Computed values

With PBE+D3(BJ), we obtain for a sheet of 2H-SnS2 in P-3m1 (1 layer) an ionization energy of 6.76 eV. When SnS2 (P-3m1) is measured, the ionisation energy is 6.44 eV (single crystal, 300 K, slight surface contamination, possible band bending, XPS).
Calculations on substitutional C on the N site in WC-type NbN in P-6m2 (1 in every 18 substituted) with PBEsol yield a lattice constant a of 2.939 Å, a lattice constant c of 2.853 Å, a mean distance from the doped site to its 6 nearest neighbours of 2.216 Å and a change in volume per atom of 0.221 %.
With WC, we obtain for CsKBr2(11-20) in R-3m (7.4 Å thick) an ionization energy of 5.22 eV.
Calculations on ilmenite-type ZnSnO3 in R-3 with PBE yield a shear modulus (Hill average) of 34.21 GPa, a Young's modulus (Hill average) of 95.01 GPa, an elastic constant C11 of 264.9 GPa, an elastic constant C12 of 130.4 GPa, an elastic constant C13 of 81.94 GPa and an elastic constant C33 of 194.1 GPa.